Tl₃RhPa₂Se₆ (C2/m) by r2SCAN+rVV10 -> electronic DOS at the Fermi energy 0.38 per eV per atom
Sc₆PtGa₅ (Cmmm) by r²SCAN -> electronic DOS at the Fermi energy 0.48 per eV per atom